DFT results

At the DFT (PBE) level, GaAlN2 (P3m1) shows a calculated band gap of 2.9 eV. At the GLLB-SC level, Cd2SeTe (P3m1) (+1.5% biaxial strain in the (0001) plane) shows a calculated smallest direct gap of 0.768 eV. According to DFT (r2SCAN), tetragonal PdNaCsI2Br4 (I-4m2) (at 3 GPa) has a volume of 31 Å³/atom. According to DFT (PBEsol), Ag6CSe (P-6m2) (remark: doubtful: it includes the strain energy of another functional's geometry) has a formation energy of 0.7 eV/atom. At the revPBE level, trigonal LuYLa2O6 (P3m1) (+1.5% uniaxial strain along [11-20], other dimensions held) (remark: doubtful) shows a hole mass (harmonic mean over directions) of 3.986 m_e. According to DFT (PBE), monoclinic AlGa2N3 (Cm) (-1.5% uniaxial strain along [100]) has an electron effective mass of 0.21 m_e. According to PET-MAD-S 1.6 (machine-learned potential), cubic zirconium carbide (+1.5% uniaxial strain along [001]) has a lowest optical phonon at the zone centre (negative if imaginary) of 350.2 cm⁻¹. According to DFT (PBEsol), InGa4AlP6 (P3m1) has a volume of 21 Å³/atom. At the DFT-LDA level, monoclinic ordered Ta0.5Nb0.5P (C2) (+0.5% biaxial strain in the (010) plane) shows an energy relative to the unstrained cell of 1.008 meV/atom and a mean in-plane stress, positive in tension of 2.098 GPa. At the DFT (PBE) level, rhombohedral ScGaO3 (R-3) shows a density of 4.902 g/cm³, a mean distance to the nearest neighbour of 1.991 Å, a lattice constant a of 5.220 Å, a lattice constant c of 14.01 Å and a mean distance from the Sc site to its 6 nearest neighbours of 2.140 Å. At the DFT (PBE) level, tetragonal CuPdMnGe (I4_1/amd) shows a formation energy of -0.1 eV/atom. According to DFT (PBE), rhombohedral Fe2BiTiO6 (R3) has a density of states within about 0.2 eV of the Fermi level of 0.752 states/eV per atom, a spin polarisation near the Fermi level of 20.72 % and a largest spin moment on one atom of 3.354 μB. According to DFT (PBEsol), monoclinic PdNiLi4As4 (C2/m) has a density of states within about 0.2 eV of the Fermi level of 0.196 states/eV per atom. At the DFT (PBE) level, orthorhombic Co2FeWP2 (Pmc2_1) (-1.5% biaxial strain in the (001) plane) shows a magnetic moment of 0.4 μB/atom. At the DFT (PBEsol) level, ZrW3Si4 (Pmm2) (+1% uniaxial strain along [010]) shows a density of states within about 0.2 eV of the Fermi level of 0.449 states/eV per atom, an energy relative to the unstrained cell of 0.752 meV/atom and a uniaxial stress, positive in tension of 1.449 GPa. At the DFT-LDA level, monoclinic lithium cuprate (C2/c) (-1.5% uniaxial strain along [100], other dimensions held) shows a density of states within about 0.2 eV of the Fermi level of 0.562 states/eV per atom and an energy relative to the unstrained cell of 1.415 meV/atom. At the DFT (PBE) level, trigonal CdGeNSb (P3m1) (on the lattice of CdTiNSb) (remark: doubtful) shows a density of states within about 0.2 eV of the Fermi level of 0.052 states/eV per atom. According to DFT (r2SCAN), HfTiGe2Si2 (C2) (-1.6% uniaxial strain along [001]) has a density of states within about 0.2 eV of the Fermi level of 0.317 states/eV per atom, an energy relative to the unstrained cell of 4.066 meV/atom and a uniaxial stress, positive in tension of -4.939 GPa. At the SevenNet-0 (machine-learned potential) level, orthorhombic ordered Hf0.25Zr0.75S2 (Amm2) (remark: without LO-TO splitting) shows a highest zone-center phonon of 317 cm-1. According to MACE-MPA-0 (machine-learned potential), monoclinic Pb3GeTeSe3 (Cm) has a volume of 31 Å³/atom. At the MACE-MPA-0+D3(BJ) (machine-learned potential) level, CdZnGa4O8 (F-43m) (remark: without LO-TO splitting) shows a highest zone-center phonon of 719 cm-1. According to DFT (PBEsol), tetragonal Ru2MoTi (P4/mmm) (on the lattice of TiNbRu2) has a mean distance to the nearest neighbour of 2.648 Å and a mean distance from the Mo site to its 14 nearest neighbours of 2.887 Å. At the DFT (PBE) level, orthorhombic NbSi2O6 (C222) shows a density of 2.705 g/cm³, a mean distance to the nearest neighbour of 1.661 Å, a lattice constant a of 4.812 Å, a lattice constant b of 9.958 Å, a lattice constant c of 6.279 Å and a mean distance from the Nb site to its 4 nearest neighbours of 1.908 Å. At the DFT (PBEsol) level, orthorhombic In3PAs2 (Pmm2) (-2% biaxial strain in the (001) plane) shows an energy relative to the unstrained cell of 5.557 meV/atom and a mean in-plane stress, positive in tension of -1.669 GPa.